- Pt$_{10}$LaCaSb$_2$ (R$\bar{3}$): r2SCAN meta-GGA interband ε2 (0.5 eV) 62, interband ε2 (0.75 eV) 53, interband ε2 (1 eV) 46, interband ε2 (1.25 eV) 35, interband ε2 (1.5 eV) 32, interband ε2 (2 eV) 26
- ThScI$_6$ (P$\bar{3}$1m): r²SCAN+rVV10 calculated band gap 1.0 eV
- Np$_2$RbS$_6$ (Immm): r²SCAN+rVV10 sizes of spin moments (with spin-orbit coupling, Np) 3.11 μB
- Ga$_2$Se$_3$O$_{12}$ (R$\bar{3}$): r2SCAN meta-GGA gap slope with pressure 76.3 meV/GPa, calculated gap slope with log volume -4.43 eV, calculated least direct gap slope with log volume -4.84 eV, hydrostatic bulk modulus 58.1 GPa
- Mn$_2$PbCsCl$_8$ (P$\bar{3}$): r²SCAN+U+rVV10 magnetisation 0.30 T
- Pt$_4$ScLa$_2$Ge$_3$ (P$\bar{4}$m2): r2SCAN meta-GGA electrons per atom (filled shells, Pt 5d) 9.0, band centre from the Fermi level (filled shells, Pt 5d) -3.84 eV, electrons per atom (filled shells, Ge 4s) 1.4, band centre from the Fermi level (filled shells, Ge 4s) -9.25 eV, electrons per atom (filled shells, Ge 4p) 2.9, band centre from the Fermi level (filled shells, Ge 4p) -3.63 eV
- RbAsSe$_2$ (C2/c): r²SCAN+rVV10 formation energy -0.7 eV/atom
- TaMgBaN$_3$ (Cmcm): r2SCAN meta-GGA quadrupole coupling size (Mg) 2.83 MHz, highest NQR line (Mg) 0.839 MHz, field gradient Vzz (Ta) 19.4 ×10²¹ V/m², field gradient's asymmetry (Ta) 0.12, quadrupole coupling size (Ta) 1486 MHz, highest NQR line (Ta) 318 MHz
- YbY2RhPd2Pb3 (Amm2): r2SCAN meta-GGA mean Bader basin volume (Yb) 16.4 Å³, mean Bader basin volume (Y) 15.9 Å³, mean Bader basin volume (Rh) 20.8 Å³, mean Bader basin volume (Pd) 25.8 Å³, mean Bader basin volume (Pb) 26.7 Å³
- In$_4$PtRhBa$_2$ (Amm2): r2SCAN meta-GGA formation energy -0.7 eV/atom
- NbV2Ga (P4/mmm): r2SCAN meta-GGA elastic constant (C11) 257 GPa, elastic constant (C12) 51.9 GPa, elastic constant (C13) 107 GPa, elastic constant (C33) 198 GPa, elastic constant (C44) 114 GPa, elastic constant (C66) 67.6 GPa
- C$_{14}$H$_{30}$N$_8$O$_4$Pt (P$\bar{1}$): r²SCAN+rVV10 elastic constant (C45) -0.3 GPa, elastic constant (C46) -5.1 GPa, elastic constant (C56) -0.3 GPa
- Au$_2$KSbS$_4$ (I222): r²SCAN with spin–orbit coupling valence spin splitting 35 meV, valence spin splitting coefficient α 0.27 eV Å, conduction spin splitting 12 meV, conduction spin splitting coefficient α 0.19 eV Å
- BaCoS$_2$O$_8$ (P$\bar{1}$): HSE06 hybrid DFT calculated band gap 5.0 eV
- Ba3InSi (C2/m): r2SCAN meta-GGA states at the Fermi level 0.53 per eV per atom
- RbUO2(NO3)3 (R-3c): r2SCAN meta-GGA mean Bader basin volume (Rb) 26.6 Å³, mean Bader basin volume (U) 14.8 Å³, mean Bader basin volume (N) 6.1 Å³, mean Bader basin volume (O) 16.1 Å³
- Au$_2$BaTe$_2$ (Pnma): r²SCAN+rVV10 energy above hull 52 meV/atom, cohesive energy 3.80 eV/atom, density 9.06 g/cm³, formation energy with spin-orbit coupling -0.812 eV/atom
- InSe (C2/m): r²SCAN+rVV10 bulk over shear modulus 2.53, longitudinal sound speed 2.68 km/s, transverse sound speed 1.36 km/s, mean sound speed 1.53 km/s, Debye temperature 147 K, minimum lattice thermal conductivity 0.31 W/(m K) [measured: InSe (hexagonal): Debye temperature = 190 K]
- RhPdSe$_4$ (P2/m): r²SCAN+rVV10 absorption of a small sphere in water (400 to 700 nm) 14 μm²/μm³, absorption of a small sphere in water (700 to 1350 nm) 4.5 μm²/μm³
- Y$_5$GeBi$_4$ (I4/m): r²SCAN+rVV10 unscreened plasma energy of free electrons 2.98 eV, lowest plasmon 14.86 eV, sunlight absorbed by an opaque piece 58 %, daylight through a 10 nm film 44 %, width of hyperbolic range 0.00 eV, mean interband ε2 from 800 to 2500 nm 18
- Mg$_6$SrSi$_2$ (P4/mmm): r2SCAN meta-GGA plasma frequency 4.72 eV, rms Fermi velocity 8.10 ×10⁵ m/s, resistivity times mean free path 18.7 ×10⁻¹⁶ Ω m², lowest plasma frequency 4.48 eV, highest plasma frequency 5.15 eV, resistivity times mean free path along best axis 15.9 ×10⁻¹⁶ Ω m²
- RbF$_2$ (I4/mmm): r2SCAN meta-GGA magnetic moment 0.0 μB/atom
- Ni$_2$Sc$_6$Ge (Immm): r2SCAN meta-GGA mean Bader basin volume (Sc) 15.0 Å³, mean Bader basin volume (Ni) 25.3 Å³, mean Bader basin volume (Ge) 35.3 Å³
- La6P3OS2 (C2/m): r²SCAN+rVV10 interband ε2 (0.5 eV) 23, interband ε2 (0.75 eV) 5.5, interband ε2 (1 eV) 2.1, interband ε2 (1.25 eV) 1.2, interband ε2 (1.5 eV) 0.80, interband ε2 (2 eV) 1.0
- MoPbLi$_2$Cl$_8$ (P$\bar{1}$): r²SCAN+U+rVV10 nearest neighbours (Li–Cl) 2.32 Å, nearest neighbours (Mo–Cl) 2.36 Å, nearest neighbours (Pb–Cl) 2.83 Å
- Hg$_3$SeO$_{10}$Te$_2$ (P2$_1$): r²SCAN+rVV10 elastic constant (C46) 0.4 GPa
- NiSi$_3$P$_4$ (I$\bar{4}$2m): r²SCAN shifted to the HSE06 gap refractive index at 589 nm (across c) 4.51, refractive index at 589 nm (along c) 4.86
- SnRh$_2$Ca (P4/mmm): r2SCAN meta-GGA states at Fermi level with spin-orbit coupling 0.22 per eV per atom
- SnGa$_3$Ba$_2$ (Pmm2): r2SCAN meta-GGA interband ε2 (3 eV) 14, interband ε2 (5 eV) 8.2
- BaNa$_2$Br$_4$ (Cmcm): r²SCAN+rVV10 nearest neighbours (Na–Br) 2.84 Å, nearest neighbours (Ba–Br) 3.20 Å
- Ra2CaUO6 (C2/m): r2SCAN meta-GGA energy above hull 0.0 meV/atom, cohesive energy 6.09 eV/atom, density 8.09 g/cm³, formation energy with spin-orbit coupling -3.363 eV/atom
- Al$_4$CuPdBa$_2$ (Amm2): r2SCAN meta-GGA states at the Fermi level 0.48 per eV per atom